r2SCAN+rVV10 run on C10H8B2N4F4 (space group C2/m, monoclinic) finished: energy above hull (E_hull) = 237 meV/atom, atomisation energy per atom = 5.31 eV per atom, ρ = 1.78 g/cc
r2SCAN run on Ba2PtCuZn6 (space group R-3m) finished: mean atomic volume = 21.8 Å^3/atom
r2SCAN+U+rVV10 run on RbTl2MoBr8 (space group P2/m, monoclinic) finished: effective mass of electrons along the crystallographic a axis = 1.5 m_e, b-axis electron effective mass = 2.0 m_e, conduction-band effective mass normal to the (001) plane = 2.2 m_e
r2SCAN+U run on K2SrFeO4 (space group I-4) finished: electron occupation of the 3p subshell per potassium atom = 6.0, occupied K 3p band centre relative to the VBM = -12.33 eV, electron occupation of the 3d subshell per iron atom = 5.7, occupied Fe 3d band centre relative to the VBM = -4.55 eV, electron occupation of the 2p subshell per oxygen atom = 5.2, occupied O 2p band centre relative to the VBM = -1.55 eV
r2SCAN run on BaAg10In2 (space group Fmmm) finished: Ba 5d partial density of states at the Fermi level per eV per Ba atom = 0.52, Ag 4d partial density of states at the Fermi level per eV per Ag atom = 0.037, In 5s partial density of states at the Fermi level per eV per In atom = 0.11, In 5p partial density of states at the Fermi level per eV per In atom = 0.41
r2SCAN run on Pd3Au3Ga2 (space group P-62m, hexagonal) finished: DOS at E_F with SOC = 0.48 per eV per atom
r2SCAN run on Ti12Zn3Sb (space group Pmmm, orthorhombic) finished: calculated energy band gap = 0.00 eV
r2SCAN run on MgCu2Ag (space group Pmmn, orthorhombic) finished: DOS at the Fermi level = 0.27 per eV per atom
r2SCAN run on Ac2HfN2Se2 (space group I4/mmm) finished: formation enthalpy = -2.08 eV per atom
r2SCAN run on Zr2IrPd (space group Amm2, orthorhombic) finished: mean Bader atomic volume of zirconium = 13.7 Å^3, mean Bader atomic volume of iridium = 24.9 Å^3, mean Bader atomic volume of palladium = 21.9 Å^3
HSE06 run on Np3PuO8 (space group Pm-3m, cubic) finished: calculated smallest direct gap = 2.19 eV
r2SCAN run on Ag4PdF5 (space group I4/m, tetragonal) finished: formation enthalpy = -1.12 eV per atom
r2SCAN run on ZrTi3Zn (space group Cmcm, orthorhombic) finished: electric field gradient (EFG) V_zz at zirconium nuclei = 0.97 ×10²¹ V/m², zirconium electric field gradient (EFG) asymmetry parameter = 0.07, abs(C_Q) for Zr = 4.14 MHz, highest-frequency Zr NQR line = 1.24 MHz, electric field gradient (EFG) V_zz at zinc nuclei = 1.41 ×10²¹ V/m², zinc electric field gradient (EFG) asymmetry parameter = 0.28
r2SCAN run on RbTl2AlF6 (space group R-3m, rhombohedral) finished: mean Bader atomic volume of rubidium = 26.2 Å^3, mean Bader atomic volume of thallium = 30.4 Å^3, mean Bader atomic volume of aluminum = 3.0 Å^3, mean Bader atomic volume of fluorine = 14.9 Å^3
r2SCAN+rVV10 run on LaYSb2 (space group R-3m) finished: formation enthalpy = -1.46 eV per atom
r2SCAN+U run on Ag2CuHF6 (space group Pmn2_1, orthorhombic) finished: mean atomic volume = 13.0 Å^3/atom
r2SCAN run on Ir2ZnSi (space group P4/mmm) finished: K_0 = 238 GPa
r2SCAN+rVV10 run on RbSnGeTe3 (space group Cmcm, orthorhombic) finished: small-sphere absorption in water over the 400–700 nm range = 8.1 μm²/μm³, small-sphere absorption in water over the 700–1350 nm range = 3.3 μm²/μm³
r2SCAN run on Ru4Al3Ge (space group Pmmm) finished: electric field gradient (EFG) V_zz at germanium nuclei = -2.65 ×10²¹ V/m², germanium electric field gradient (EFG) asymmetry parameter = 0.61, abs(C_Q) for Ge = 12.5 MHz, highest-frequency Ge NQR line = 2.03 MHz
r2SCAN run on NaAg3F4 (space group Pmmn, orthorhombic) finished: formation enthalpy = -1.53 eV per atom
r2SCAN run on HfTi2Ga (space group P4/mmm, tetragonal) finished: free-carrier plasma energy without interband screening = 3.01 eV, unscreened plasma energy (minimum over polarisation directions) = 2.77 eV, lowest-energy plasmon = 17.48 eV, plasmonic figure of merit −ε′/ε″ at 633 nm = 0.15, solar absorptance of an opaque sample = 40 %, daylight transmission at 10 nm thickness = 20 %
r2SCAN+rVV10 run on Rb3PbPu3Se8 (space group R-3m) finished: formation enthalpy = -1.52 eV per atom
r2SCAN run on YAuIn3 (space group I4mm, tetragonal) finished: Y 4d partial density of states at the Fermi level per eV per Y atom = 0.49, Au 5d partial density of states at the Fermi level per eV per Au atom = 0.040, In 5s partial density of states at the Fermi level per eV per In atom = 0.033, In 5p partial density of states at the Fermi level per eV per In atom = 0.14
r2SCAN+rVV10 run on C26H24N2O6 (space group P-1) finished: C24 = 1.7 GPa, C25 = 0.4 GPa, C26 = 4.0 GPa, C34 = 0.9 GPa, C35 = -0.8 GPa, C36 = -0.2 GPa
HSE06 run on SrOsTeO6 (space group P312, trigonal) finished: calculated smallest direct gap = 0.41 eV
r2SCAN run on Ca4Pt3Cu (space group Pmm2, orthorhombic) finished: formation enthalpy = -0.79 eV per atom
r2SCAN run on Ba2In4Ga3Bi (space group P-4m2, tetragonal) finished: small-sphere absorption in water over the 400–700 nm range = 13 μm²/μm³, small-sphere absorption in water over the 700–1350 nm range = 4.2 μm²/μm³
r2SCAN run on La3Ir2Zn4 (space group C2/m) finished: bandwidth of hyperbolic dispersion = 0.00 eV, average imaginary part of the interband relative permittivity (800–2500 nm) = 44
r2SCAN run on HoCoGa (space group Pnma, orthorhombic) finished: mean atomic volume = 17.7 Å^3/atom
r2SCAN+rVV10 run on Cs3Cd2Br5Cl2 (space group I4/mmm) finished: nearest-neighbour bond length d(Cd–Cl) = 2.57 Å, nearest-neighbour bond length d(Cd–Br) = 2.75 Å, nearest-neighbour bond length d(Cs–Cl) = 3.41 Å, nearest-neighbour bond length d(Cs–Br) = 3.67 Å
r2SCAN run on TiPdSi (space group Pnma) finished: Ti 3d partial density of states at the Fermi level per eV per Ti atom = 0.28, Pd 4d partial density of states at the Fermi level per eV per Pd atom = 0.054, Si 3p partial density of states at the Fermi level per eV per Si atom = 0.046
r2SCAN+U run on Rb4BaPu3O12 (space group R-3) finished: net magnetic moment μ = 0.30 μB per atom